Computed values

We ran rev-vdW-DF2 on BH3 adsorbate on TiN(111) capped with a saturated NH layer in place of the next N layer (intact molecule, surface coverage 1.08 nm^-2) (remark: an idealized termination; a bond of the surface opens) and found that its shortest bond length between an B atom of the adsorbate and an N atom of the surface is 1.56 angstrom.